Computed values

When trigonal SiN (space group P3̄m1) is calculated with r2SCAN meta-GGA, the E_f is -0.80 eV/atom.
When CaMn2Bi2 (space group P-3m1) is calculated with r2SCAN meta-GGA, the E_f is -0.42 eV/atom.